Simulation summary

r2SCAN+rVV10 gives the reaction GeH3* → GeH2* + H* (decomposition of an adsorbed fragment; the group's H moves to a surface Si atom that is three or more bonds from its site, and its Ge atom bonds to a surface Ge atom that is two bonds from its site) at the two atoms of one dimer (Si-GeH3 and Si-H) on otherwise clean Si0.5Ge0.5(001)-2×1, strained to the lattice of Si (−2.0%) (2.36 nm² cell) (remark: a state with two lone dangling bonds may have a lower, spin-polarized form; one random arrangement of the alloy; the reference surface relaxed to a lower form) an interatomic distance of the newly created H-Si bond in the reaction product of 1.49 Å and a length of the newly formed Ge-Ge bond in the product of 2.53 Å.